Q: What does rev-vdW-DF2 give for an ordered monolayer of the amine C8H19N (R-NH2 → RNH2*, R = octyl) on Al(111) (clean surface) (4.84 molecules/nm², 1 per cell) (remark: not checked against measurements)?
A: The WF of the uncoated surface is 4.30 eV.